formula; space group; method; remark; heat of formation [eV per atom]
Fe2SSe; P21/m; DFT (PBEsol); doubtful: it includes the strain energy of another functional's geometry; -0.21
ordered InTe₀.₅S₀.₅; Cm, No. 8; DFT (r2SCAN); doubtful: it includes the strain energy of another functional's geometry; -0.52
ordered Al₀.₅Ga₁.₅O₃; R3, No. 146; DFT (r2SCAN); doubtful: it includes the strain energy of another functional's geometry; -2.36
Sc₂MnBiO₆; R3, No. 146; DFT (PBEsol); doubtful: it includes the strain energy of another functional's geometry; -2.43
La2FeAlO6; Fm-3m; DFT (PBE); doubtful: it includes the strain energy of another functional's geometry; -2.87
W₆PtAg; Pm-3, No. 200; DFT (PBEsol); -; 0.25
Ta2NbP3; P-6; DFT (PBEsol); -; -0.42
ScAl₃B₂N₆; P3m1, No. 156; PET-OMAD-S (machine-learned potential); doubtful: it includes the strain energy of another functional's geometry; -1.08
Cs₂PbZnBr₆; I4/m, No. 87; DFT (PBE); -; -1.34
In3As2Sb; P3m1; SevenNet-l3i5 (machine-learned potential); -; -0.18
FeBi₂SnO₆; R3, No. 146; DFT (PBE); doubtful: it includes the strain energy of another functional's geometry; -1.28
HfAg₃; P6₃/mmc, No. 194; DFT (PBEsol); -; 0.13
ordered MoSe₁.₅Te₀.₅; P3m1, No. 156; PBE+D3(BJ); -; -0.56
MnFePt₆; Fm-3m, No. 225; DFT (PBE); -; -0.28
Co3PO7; R3m; PBE+U; -; -1.72
TiVSi₂; R-3m, No. 166; DFT (PBE); doubtful: it includes the strain energy of another functional's geometry; -0.21